Relaxed structures from a DFT study of an adlayer of dmap on Al/Cu-terminated θ-CuAl2(101)

They can include metastable forms and reference structures, such as a clean host or a free molecule. Learned potentials proposed many of the starting structures, and made any amorphous part.

A slab (Al64C25Cu32H60N5O5), relaxed in rev-vdW-DF2 with the first 40 atoms held:
191
Lattice="14.366 0 0 -5.9777 13.0633 0 0 0 27.5" pbc="T T F"
Al 4.841 0.175 6
Al 9.481 1.808 6
Al -0.245 3.441 6
Al 4.395 5.074 6
Al 9.035 6.707 6
Al -0.691 8.339 6
Al 3.949 9.972 6
Al 8.589 11.605 6
Cu 0.677 1.055 6.348
Cu 5.317 2.688 6.348
Cu 9.958 4.321 6.348
Cu 0.232 5.954 6.348
Cu 4.872 7.587 6.348
Cu 9.512 9.22 6.348
Cu -0.214 10.852 6.348
Cu 4.426 12.485 6.348
Al 12.49 0.901 6.696
Al 2.764 2.534 6.696
Al 7.404 4.167 6.696
Al -2.322 5.8 6.696
Al 2.318 7.433 6.696
Al 6.958 9.066 6.696
Al -2.768 10.699 6.696
Al 1.872 12.332 6.696
Al 7.045 1.556 7.896
Al 11.685 3.189 7.896
Al 1.959 4.822 7.896
Al 6.599 6.455 7.896
Al -3.127 8.088 7.896
Al 1.513 9.721 7.896
Al 6.153 11.353 7.896
Al -3.573 12.986 7.896
Cu 4.492 1.402 8.244
Cu 9.132 3.035 8.244
Cu -0.594 4.668 8.244
Cu 4.046 6.301 8.244
Cu 8.686 7.934 8.244
Cu -1.04 9.567 8.244
Cu 3.6 11.2 8.244
Cu 8.24 12.833 8.244
Al -0.138 7.189 8.546
Al 9.998 0.656 8.597
Al 4.962 3.931 8.572
Al 4.534 8.802 8.649
Al 9.099 10.474 8.569
Al -0.603 12.101 8.583
Al 0.333 2.291 8.651
Al 9.62 5.548 8.651
Al 12.455 0.907 9.696
Al 7.392 4.173 9.691
Al 2.293 7.394 9.707
Al -2.794 10.666 9.658
Al 2.788 2.535 9.783
Al -2.292 5.782 9.814
Al 7.018 9.016 9.819
Al 1.838 12.28 9.784
Cu 2.706 9.897 10.145
Cu 3.598 0.172 10.245
Cu 8.251 1.762 10.196
Cu -1.45 3.446 10.211
Cu 3.234 4.973 10.163
Cu 7.844 6.66 10.231
Cu -1.868 8.23 10.156
Cu 7.369 11.546 10.267
Al 0.62 4.962 10.39
Al 9.893 8.195 10.403
Al 5.743 1.577 10.471
Al 10.331 3.252 10.518
Al 5.271 6.41 10.533
Al 0.16 9.661 10.503
Al 4.737 11.419 10.494
Al -4.971 12.986 10.564
Al 10.019 0.68 11.591
Al 4.365 8.683 11.635
Al -0.678 11.984 11.552
Al 0.193 2.228 11.658
Al -0.191 7.109 11.748
Al 4.898 3.793 11.754
Al 9.46 5.437 11.789
Cu 6.279 10.14 11.916
Al 9.017 10.27 11.861
Cu -3.281 11.726 11.903
Cu 7.424 0.282 12.043
Cu 12.046 2.067 11.968
Cu 2.06 3.779 11.971
Cu 6.94 5.272 12.014
Cu -3.022 6.983 11.976
Cu 1.851 8.514 12.031
Al 2.491 6.214 12.247
Al -2.631 9.442 12.213
Al 7.591 2.975 12.314
Al 1.757 10.949 12.349
Al 2.812 1.401 12.363
Al 6.611 12.786 12.352
Al -2.117 4.685 12.499
Al 7.105 7.847 12.537
O 4.059 2.702 13.153
O -0.886 6.088 13.199
O 8.442 9.059 13.282
O 7.356 1.837 13.697
O 6.723 12.128 14.006
H 4.07 11.755 14.066
H -5.048 12.681 14.125
H -2.752 11.97 14.337
N 2.566 0.91 14.427
H 4.76 6.801 14.432
H 4.529 0.093 14.515
H 0.492 1.299 14.483
H 10.622 2.892 14.548
H 12.915 2.347 14.578
C 4.156 2.77 14.592
N 12.171 4.311 14.648
H 5.202 4.638 14.614
H 6.93 5.463 14.571
C -0.674 6.239 14.619
H 0.383 8.135 14.559
H 4.854 8.558 14.648
C 1.188 0.491 14.736
H -0.193 3.607 14.659
N 6.713 7.556 14.717
C 8.754 8.895 14.68
H 1.118 12.697 14.735
H 8.986 1.259 14.846
H 10.092 4.586 14.751
H 9.394 7.993 14.762
H -1.382 8.283 14.785
H -3.903 10.206 14.797
C -2.468 12.908 14.835
H 11.527 0.531 14.89
H 5.034 2.167 14.88
H 2.048 2.872 14.924
H 3.445 4.796 14.859
H 0.244 5.671 14.874
C 7.927 1.567 14.977
C -1.181 3.308 15.04
C 5.264 7.6 14.991
C -0.494 7.685 15.049
C 4.577 11.682 15.042
C 2.873 2.17 15.133
C 10.84 3.842 15.061
C 4.33 4.184 15.098
H -2.764 6.279 15.074
H 8.369 6.305 15.146
H 8.886 10.982 15.143
C 5.839 12.532 15.053
C 7.274 6.285 15.214
H 6.816 9.602 15.197
H 4.83 10.624 15.212
H 8.197 3.689 15.263
C -1.9 5.619 15.27
C 9.485 10.074 15.279
C 7.41 8.689 15.36
C 7.159 0.366 15.557
H 1.103 0.246 15.81
H 6.12 0.693 15.787
C 7.857 2.822 15.843
H 1.731 10.869 15.783
H 3.873 12.006 15.824
H -2.494 12.779 15.934
H -1.158 3.188 16.138
H 5.071 7.475 16.074
H -0.343 7.729 16.141
H 2.932 1.997 16.226
H 6.822 3.016 16.167
H 10.802 3.694 16.155
H 4.49 4.185 16.189
H 7.64 12.308 16.21
H 6.971 6.117 16.265
H -1.77 5.507 16.364
H 7.514 8.515 16.449
H 9.643 9.906 16.358
C 6.574 12.465 16.413
H 8.494 2.735 16.737
C 1.417 11.344 16.724
N 1.772 12.76 16.716
H 10.375 0.896 16.831
H 0.32 11.181 16.844
H 6.221 11.576 16.994
N 12.432 0.618 17.219
H 1.928 10.839 17.559
C 11.069 0.834 17.679
C 7.382 0.306 17.985
H 0.018 0.482 17.985
H 7.701 1.353 18.031
H 6.279 0.275 18.16
H 11.015 1.776 18.247
H 10.711 0.009 18.341
C 13.349 0.581 18.345
H 1.894 12.828 18.809
H 13.27 1.515 18.922
H 7.166 12.795 19.04

A slab (Al64C25Cu32H60N5O5), relaxed in rev-vdW-DF2 with the first 40 atoms held:
191
Lattice="14.366 0 0 -5.9777 13.0633 0 0 0 27.5" pbc="T T F"
Al 4.841 0.175 6
Al 9.481 1.808 6
Al -0.245 3.441 6
Al 4.395 5.074 6
Al 9.035 6.707 6
Al -0.691 8.339 6
Al 3.949 9.972 6
Al 8.589 11.605 6
Cu 0.677 1.055 6.348
Cu 5.317 2.688 6.348
Cu 9.958 4.321 6.348
Cu 0.232 5.954 6.348
Cu 4.872 7.587 6.348
Cu 9.512 9.22 6.348
Cu -0.214 10.852 6.348
Cu 4.426 12.485 6.348
Al 12.49 0.901 6.696
Al 2.764 2.534 6.696
Al 7.404 4.167 6.696
Al -2.322 5.8 6.696
Al 2.318 7.433 6.696
Al 6.958 9.066 6.696
Al -2.768 10.699 6.696
Al 1.872 12.332 6.696
Al 7.045 1.556 7.896
Al 11.685 3.189 7.896
Al 1.959 4.822 7.896
Al 6.599 6.455 7.896
Al -3.127 8.088 7.896
Al 1.513 9.721 7.896
Al 6.153 11.353 7.896
Al -3.573 12.986 7.896
Cu 4.492 1.402 8.244
Cu 9.132 3.035 8.244
Cu -0.594 4.668 8.244
Cu 4.046 6.301 8.244
Cu 8.686 7.934 8.244
Cu -1.04 9.567 8.244
Cu 3.6 11.2 8.244
Cu 8.24 12.833 8.244
Al 4.941 3.935 8.546
Al -0.136 7.192 8.547
Al 10.034 0.666 8.556
Al 9.605 5.553 8.637
Al 4.523 8.832 8.648
Al 9.103 10.48 8.569
Al -0.563 12.089 8.63
Al 0.299 2.293 8.65
Al 12.461 0.872 9.708
Al 7.378 4.159 9.675
Al 2.305 7.41 9.673
Al -2.795 10.674 9.658
Al 2.774 2.526 9.785
Al -2.303 5.777 9.774
Al 6.992 9.063 9.829
Al 1.905 12.322 9.792
Cu -1.873 8.234 10.134
Cu 3.617 0.171 10.237
Cu 8.304 1.71 10.151
Cu 3.217 4.975 10.152
Cu 7.828 6.697 10.227
Cu 2.739 9.97 10.242
Cu -1.476 3.422 10.286
Cu 7.381 11.575 10.29
Al 5.677 1.733 10.4
Al 0.596 4.95 10.412
Al 9.874 8.267 10.377
Al 5.237 6.463 10.539
Al 0.152 9.684 10.522
Al 4.774 11.553 10.484
Al -4.927 12.99 10.533
Al 10.337 3.133 10.552
Al 9.494 5.433 11.629
Al -0.678 11.994 11.569
Al 0.218 2.187 11.654
Al 4.418 8.728 11.657
Al 4.874 3.867 11.809
Al -0.21 7.106 11.752
Cu 7.136 0.506 11.935
Al 9.887 0.54 11.948
Cu -3.049 7.013 11.913
Cu 1.858 8.497 11.928
Al 9.023 10.333 11.873
Cu -3.257 11.744 11.915
Cu 12.01 1.897 11.976
Cu 2.077 3.75 11.964
Cu 6.926 5.289 11.957
Cu 6.279 10.248 11.971
Al 7.574 2.982 12.186
Al 2.502 6.204 12.23
Al -2.632 9.445 12.2
Al 2.951 1.42 12.393
Al -2.13 4.739 12.398
Al 1.867 11.149 12.404
Al 7.13 7.911 12.497
Al 6.636 12.713 12.692
O 4.18 2.725 13.223
O -0.86 6.036 13.221
O 8.469 9.097 13.275
O 2.944 12.505 13.369
H 0.123 8.999 14.087
H -4.787 12.602 14.112
H 10.716 2.726 14.224
H -0.656 10.581 14.293
H -2.49 11.973 14.339
H -0.264 3.81 14.418
H 7.176 5.306 14.393
H 4.951 6.665 14.352
O 7.027 12.556 14.45
H 4.747 0.143 14.546
N 2.764 0.88 14.47
H 0.687 1.194 14.495
H 12.971 2.437 14.479
H 9.922 4.291 14.521
N 12.036 4.319 14.463
H 2.425 8.71 14.501
N 1.448 10.575 14.476
C -1.077 6.46 14.58
H -1.414 7.516 14.552
H 9.605 8.039 14.63
C 8.871 8.871 14.639
H 7.723 1.519 14.715
C 4.301 2.766 14.654
N 6.91 7.394 14.667
C 0.14 9.928 14.674
H 3.499 10.105 14.719
C 1.404 0.404 14.75
C 10.768 3.654 14.814
H 5.364 4.619 14.757
H 5.059 8.374 14.809
H -3.942 10.362 14.771
H 0.594 12.442 14.795
C 2.725 12.652 14.793
H 5.193 2.166 14.931
C -1.2 3.448 14.867
H 3.597 4.79 14.923
H 8.632 6.189 14.86
H 11.173 6.167 14.851
H 1.002 6.947 14.919
C -2.239 12.908 14.863
H 2.192 2.821 14.988
C 7.551 6.118 15.035
C 5.475 7.377 15.003
C 2.518 9.693 14.986
H 9.457 1.597 15.105
C -2.259 5.645 15.117
C 3.032 2.134 15.195
C 4.467 4.168 15.191
H 8.791 10.936 15.244
C 1.468 11.878 15.154
H 11.317 0.366 15.287
C 8.54 1.022 15.261
H 6.934 9.371 15.324
C 9.494 10.09 15.288
H 5.332 10.844 15.262
H 3.589 12.202 15.3
C 0.199 6.381 15.413
C 7.593 8.496 15.366
H 0.559 5.352 15.545
C 6.202 12.791 15.576
H -0.026 9.709 15.747
H 1.307 0.12 15.813
H 10.74 3.422 15.894
H -1.126 3.422 15.967
H -2.267 12.754 15.959
H 7.361 5.89 16.102
H 5.323 7.104 16.065
H 2.439 9.589 16.086
C 5.712 11.44 16.104
H 13.725 1.1 16.172
H -2.21 5.525 16.216
H 8.312 1.032 16.341
H 3.093 1.951 16.285
H 4.579 4.146 16.288
H 9.73 9.869 16.343
H 1.391 11.751 16.253
H 0.016 6.819 16.409
H 7.777 8.235 16.427
H 6.56 10.905 16.555
C 12.96 0.495 16.67
H 4.93 11.522 16.874
H 7.525 12.82 17.314
H 10.332 0.402 17.495
N 12.176 1.42 17.494
H -0.491 2.595 17.898
C 11.065 0.805 18.203
C 13.053 2.098 18.436
H 10.559 1.569 18.812
H 5.411 13.046 18.884
H 12.489 2.86 18.994
H 13.51 1.396 19.173

A slab (Al64C25Cu32H60N5O5), relaxed in rev-vdW-DF2 with the first 40 atoms held:
191
Lattice="14.366 0 0 -5.9777 13.0633 0 0 0 27.5" pbc="T T F"
Al 4.841 0.175 6
Al 9.481 1.808 6
Al -0.245 3.441 6
Al 4.395 5.074 6
Al 9.035 6.707 6
Al -0.691 8.339 6
Al 3.949 9.972 6
Al 8.589 11.605 6
Cu 0.677 1.055 6.348
Cu 5.317 2.688 6.348
Cu 9.958 4.321 6.348
Cu 0.232 5.954 6.348
Cu 4.872 7.587 6.348
Cu 9.512 9.22 6.348
Cu -0.214 10.852 6.348
Cu 4.426 12.485 6.348
Al 12.49 0.901 6.696
Al 2.764 2.534 6.696
Al 7.404 4.167 6.696
Al -2.322 5.8 6.696
Al 2.318 7.433 6.696
Al 6.958 9.066 6.696
Al -2.768 10.699 6.696
Al 1.872 12.332 6.696
Al 7.045 1.556 7.896
Al 11.685 3.189 7.896
Al 1.959 4.822 7.896
Al 6.599 6.455 7.896
Al -3.127 8.088 7.896
Al 1.513 9.721 7.896
Al 6.153 11.353 7.896
Al -3.573 12.986 7.896
Cu 4.492 1.402 8.244
Cu 9.132 3.035 8.244
Cu -0.594 4.668 8.244
Cu 4.046 6.301 8.244
Cu 8.686 7.934 8.244
Cu -1.04 9.567 8.244
Cu 3.6 11.2 8.244
Cu 8.24 12.833 8.244
Al -0.143 7.192 8.545
Al 10.046 0.654 8.58
Al 4.954 3.928 8.559
Al 9.601 5.546 8.644
Al 9.098 10.478 8.582
Al -0.605 12.089 8.604
Al 0.33 2.294 8.654
Al 4.504 8.823 8.657
Al 12.475 0.892 9.72
Al 7.39 4.14 9.7
Al 2.289 7.394 9.675
Al -2.794 10.665 9.68
Al 1.853 12.309 9.733
Al 2.794 2.523 9.796
Al -2.298 5.783 9.79
Al 6.992 9.035 9.789
Cu 8.274 1.728 10.09
Cu 3.226 4.966 10.149
Cu -1.875 8.236 10.144
Cu 3.596 0.164 10.236
Cu -1.456 3.44 10.221
Cu 7.816 6.68 10.237
Cu 2.683 9.941 10.25
Cu 7.359 11.563 10.301
Al 5.737 1.603 10.449
Al 0.624 4.95 10.389
Al 9.885 8.232 10.387
Al 10.338 3.187 10.493
Al 0.125 9.706 10.544
Al 4.704 11.496 10.508
Al 5.247 6.4 10.557
Al -4.956 12.982 10.576
Al 9.486 5.444 11.647
Al 4.342 8.662 11.634
Al -0.665 12.059 11.592
Al 0.197 2.218 11.66
Al 9.895 0.706 11.762
Al 4.883 3.775 11.789
Al -0.256 7.053 11.788
Al 9.032 10.314 11.833
Cu -3.03 6.994 11.938
Cu 6.229 10.15 11.897
Cu -3.248 11.737 11.934
Cu 7.385 0.4 11.976
Cu 12.028 2.027 11.959
Cu 2.085 3.749 11.957
Cu 6.946 5.217 11.974
Cu 1.784 8.451 11.963
Al 7.6 2.893 12.245
Al 2.497 6.188 12.237
Al -2.601 9.432 12.243
Al 2.855 1.39 12.406
Al 12.167 4.652 12.446
Al 1.79 11.086 12.432
Al 6.457 12.742 12.447
Al 7.105 7.876 12.473
O 4.133 2.656 13.204
O -0.884 5.898 13.196
O 8.421 9.106 13.229
O 1.829 10.535 14.095
O 6.62 12.208 14.142
H -5.1 12.777 14.153
H 4.868 6.646 14.296
H 10.34 2.868 14.432
H 7.132 5.389 14.435
H -2.769 11.988 14.372
N 2.568 0.932 14.481
H 0.516 1.413 14.512
N 11.871 4.317 14.547
H 9.773 4.554 14.473
C 4.239 2.715 14.641
H -0.517 3.55 14.617
C -0.974 6.3 14.584
H -1.132 7.393 14.601
N 6.786 7.475 14.613
C 8.733 8.969 14.629
H 4.294 10.984 14.616
H 4.507 0.085 14.689
H 12.557 2.332 14.657
H 5.408 4.509 14.711
H 9.472 8.147 14.721
H 4.878 8.386 14.657
H -4.121 10.495 14.743
H 6.811 0.025 14.774
C 1.169 0.57 14.772
H 11.259 6.283 14.838
H -0.62 10.826 14.816
H 11.066 0.318 14.904
H 5.087 2.067 14.937
C 10.51 3.854 14.891
H 3.652 4.781 14.879
H 8.535 6.335 14.947
C 5.339 7.422 14.912
C -2.514 12.905 14.923
H 2.136 2.924 14.951
C -1.509 3.323 15.028
H 1.087 6.75 15.026
H 2.566 12.909 15.045
H 0.718 5.015 15.137
C -2.25 5.655 15.139
C 7.449 6.234 15.065
H 6.755 9.498 15.148
H 8.578 11.052 15.095
C 2.923 2.184 15.179
C 4.487 4.116 15.153
C 9.299 10.234 15.232
C 5.721 12.515 15.204
C 0.324 6.021 15.336
C 7.411 8.629 15.291
C 1.441 11.066 15.346
C 1.581 12.592 15.414
H -2.202 9.288 15.489
C 4.807 11.341 15.521
C 0 10.691 15.72
H 1.056 0.319 15.841
H 10.39 3.785 15.988
H 5.175 7.202 15.983
H 5.384 10.516 15.964
H -2.623 12.741 16.011
H -1.47 3.324 16.132
H 7.208 6.039 16.127
H 2.125 10.637 16.102
H 13.124 0.745 16.227
H 4.599 4.106 16.25
H -2.225 5.583 16.244
N -0.232 9.335 16.219
H 2.962 2.02 16.274
H 9.488 10.089 16.309
H 4.057 11.631 16.269
H 0.162 6.134 16.42
H 7.522 8.431 16.375
C -1.659 9.161 16.439
C 6.555 12.888 16.44
H -0.358 11.424 16.489
H 1.455 12.946 16.452
H 7.28 12.07 16.594
H 10.167 1.021 16.795
H -1.865 8.151 16.829
H -2.067 9.898 17.175
H 1.583 9.072 17.267
C 0.5 9.065 17.447
H 11.386 2.071 17.587
C 10.852 1.093 17.651
N 5.788 13.027 17.677
H 0.227 8.069 17.824
H 0.272 9.81 18.247
H 10.249 1.1 18.572
C 12.65 0.048 18.825
H 13.311 0.948 18.794
H 7.314 12.22 18.87
H 12.058 0.098 19.751

A slab (Al64C40Cu32H96N8O8), relaxed in rev-vdW-DF2 with the first 40 atoms held:
248
Lattice="14.366 0 0 -5.9777 13.0633 0 0 0 27.5" pbc="T T F"
Al 4.841 0.175 6
Al 9.481 1.808 6
Al -0.245 3.441 6
Al 4.395 5.074 6
Al 9.035 6.707 6
Al -0.691 8.339 6
Al 3.949 9.972 6
Al 8.589 11.605 6
Cu 0.677 1.055 6.348
Cu 5.317 2.688 6.348
Cu 9.958 4.321 6.348
Cu 0.232 5.954 6.348
Cu 4.872 7.587 6.348
Cu 9.512 9.22 6.348
Cu -0.214 10.852 6.348
Cu 4.426 12.485 6.348
Al 12.49 0.901 6.696
Al 2.764 2.534 6.696
Al 7.404 4.167 6.696
Al -2.322 5.8 6.696
Al 2.318 7.433 6.696
Al 6.958 9.066 6.696
Al -2.768 10.699 6.696
Al 1.872 12.332 6.696
Al 7.045 1.556 7.896
Al 11.685 3.189 7.896
Al 1.959 4.822 7.896
Al 6.599 6.455 7.896
Al -3.127 8.088 7.896
Al 1.513 9.721 7.896
Al 6.153 11.353 7.896
Al -3.573 12.986 7.896
Cu 4.492 1.402 8.244
Cu 9.132 3.035 8.244
Cu -0.594 4.668 8.244
Cu 4.046 6.301 8.244
Cu 8.686 7.934 8.244
Cu -1.04 9.567 8.244
Cu 3.6 11.2 8.244
Cu 8.24 12.833 8.244
Al 9.999 0.664 8.588
Al 0.287 2.274 8.587
Al 4.965 3.933 8.65
Al 9.549 5.551 8.566
Al -0.162 7.19 8.598
Al 4.442 8.826 8.581
Al 9.141 10.444 8.605
Al -0.603 12.095 8.586
Al 2.744 2.539 9.649
Al -2.362 5.745 9.623
Al 12.469 0.808 9.681
Al 2.316 7.403 9.706
Al 6.926 8.975 9.655
Al 1.863 12.315 9.708
Al 7.412 4.189 9.823
Al -2.779 10.681 9.767
Cu 3.597 0.162 10.181
Cu 8.265 1.834 10.198
Cu -1.435 3.361 10.189
Cu 3.177 5.063 10.229
Cu 7.819 6.631 10.182
Cu -1.993 8.309 10.192
Cu 2.692 9.947 10.213
Cu 7.347 11.481 10.194
Al 10.444 3.141 10.44
Al 5.688 1.619 10.521
Al 0.633 4.789 10.505
Al 5.243 6.597 10.471
Al 0.116 9.711 10.511
Al -4.891 12.922 10.452
Al 4.826 11.289 10.556
Al 9.742 8.158 10.656
Al -0.602 12.094 11.499
Al 9.984 0.565 11.552
Al 0.26 2.169 11.595
Al -0.304 7.089 11.571
Al 4.875 3.89 11.67
Al 9.492 5.385 11.659
Cu -2.871 6.78 11.828
Al 4.238 8.688 11.753
Cu 7.436 0.375 11.892
Cu 12.118 1.825 11.925
Cu 2.343 3.592 11.946
Cu 1.759 8.482 11.925
Cu 6.434 9.833 11.889
Al 9.001 10.552 11.866
Cu 6.742 5.474 12.048
Cu -3.11 11.715 11.992
Al 2.804 1.301 12.311
Al 7.511 3.027 12.397
Al -2.025 4.552 12.364
Al -2.756 9.338 12.441
Al 2.164 6.158 12.505
Al 1.684 11.033 12.49
Al 6.698 12.554 12.475
O 8.913 4.191 13.052
Al 6.559 7.709 13.192
O 8.196 11.65 13.228
O 2.84 0.107 13.619
H 4.566 10.753 13.952
O 12.311 4.425 14.098
O -2.443 9.172 14.144
H 3.88 12.394 14.111
H 5.473 1.66 14.236
H 4.646 5.332 14.18
O 1.981 5.774 14.201
O 1.729 11.126 14.232
H -0.183 2.392 14.306
H -1.056 6.744 14.258
H 10.485 5.97 14.437
H 7.68 0.579 14.499
N 7.299 2.669 14.487
C 9.123 4.305 14.478
H 8.749 6.421 14.519
C 4.6 11.684 14.535
N 5.956 12.247 14.489
H 11.339 1.191 14.593
H 9.134 1.604 14.588
H -0.104 8.223 14.565
H -4.175 10.482 14.613
H -1.448 11.347 14.581
H 5.319 3.38 14.669
H 9.933 3.604 14.746
H 0.411 4.026 14.687
H 8.744 9.455 14.723
C 8.298 11.549 14.66
H -0.704 12.949 14.714
H 2.139 8.473 14.757
C 8.095 1.502 14.931
C 5.889 2.462 14.857
H 7.069 4.704 14.906
C 9.511 5.708 14.87
O 6.634 8.032 14.933
H 6.592 10.283 14.897
C -0.87 7.553 14.982
H -5.667 12.514 15.023
C -2.867 12.905 15
C -0.215 3.199 15.059
C 7.804 3.909 15.116
H 2.705 4.077 15.137
C 4.185 5.667 15.125
H 4.186 6.767 15.114
C 9.192 10.403 15.054
C -1.482 12.299 15.131
C 11.928 0.478 15.187
C -1.634 3.714 15.246
C 2.749 5.182 15.236
C 6.886 11.312 15.159
H 12.951 0.866 15.269
C -2.139 8.34 15.257
H -3.591 12.146 15.33
H 1.941 1.588 15.408
H 12.034 2.871 15.401
H -2.985 7.646 15.429
C 1.494 10.426 15.438
H 3.427 9.444 15.508
H 0.438 10.105 15.457
C 2.36 9.185 15.566
H 4.332 11.472 15.582
H 3.656 1.818 15.746
C 2.827 1.101 15.846
H 5.816 2.189 15.925
H -0.46 7.092 15.887
H 8.075 1.437 16.035
H 0.228 2.838 15.998
H 4.804 5.338 15.972
H 9.583 5.782 15.965
H 8.916 7.833 16.143
H 9.302 10.368 16.148
H 11.493 0.365 16.197
H 7.896 3.779 16.212
H 6.671 6.419 16.237
H -1.241 12.093 16.182
H -2.463 5.413 16.305
C 6.756 7.524 16.254
H 6.814 11.423 16.259
H 1.074 5.829 16.404
H -1.103 9.867 16.366
H 2.672 11.941 16.401
C -1.747 4.604 16.513
H 4.736 8.242 16.481
H 2.168 8.69 16.529
C -2.011 9.264 16.501
H -2.864 9.962 16.473
H 0.94 12.224 16.512
C 2.123 5.563 16.596
C 1.712 11.437 16.59
H -0.769 5.074 16.7
C 8.102 7.92 16.866
H 0.501 0.668 16.984
H 3.935 3.559 17.045
H 2.626 6.479 16.981
H 10.476 2.826 17.081
C 5.606 8.075 17.128
H 8.066 8.962 17.215
N 2.562 0.91 17.266
H 5.918 9.081 17.51
H -4.646 12.212 17.463
C 1.315 0.256 17.597
H 12.866 1.904 17.597
N 2.132 4.499 17.606
H 10.184 4.515 17.616
H 8.35 7.292 17.732
H 4.593 0.945 17.795
C 10.789 3.616 17.808
N 12.198 3.947 17.753
H 10.989 7.078 17.849
H 0.132 8.479 17.836
N -1.96 8.704 17.845
C 3.474 4.023 17.927
H -0.756 6.925 17.945
N 1.732 10.867 17.943
C 3.655 0.453 18.097
H -0.274 3.101 18.105
H 10.333 8.727 18.105
H 3.829 10.925 18.129
H -2.162 12.417 18.067
C 13.029 2.836 18.185
N 5.159 7.221 18.23
C -0.763 7.991 18.249
H -0.365 10.846 18.191
H 4.139 4.843 18.278
C -3.173 8.072 18.31
H 3.361 8.309 18.394
H 6.871 6.021 18.528
H 0.442 5.261 18.612
H 1.072 0.447 18.656
H 3.401 3.251 18.705
C 0.539 11.188 18.711
C 2.93 11.255 18.672
H 10.541 3.245 18.815
C 1.478 4.961 18.822
H 3 12.36 18.824
H 0.442 12.283 18.903
C 4.176 7.934 19.03
H 3.453 0.72 19.149
C 6.202 6.687 19.09
H 12.803 2.598 19.237
H 1.995 5.832 19.285
H -3.11 7.915 19.399
H -0.685 8.009 19.351
H 1.456 4.146 19.563
H 6.816 7.476 19.583
H 4.625 8.807 19.56
H 0.573 10.673 19.683
H 2.939 10.777 19.662
H 3.746 7.26 19.786
H 5.729 6.087 19.883
